Compound  Space group  Theory  Volume per atom [Å3/atom]
SiSeF₈  P3  r²SCAN+rVV10  14.5
Mo₂FeBe₂  P4/mbm  r²SCAN  11.6
Mn₂O₃(OH)  Pm  r²SCAN+U  9.0
ScZr₃N₅  Pnma  r²SCAN  12.2
Ru3Pt3Ga  P63/m  r²SCAN  14.4
YCo₄Al  Cccm  r²SCAN  14.5
CoNiB  P4/mbm  r²SCAN  8.6
Sr₂RhSe₃F  Pc  r²SCAN  23.6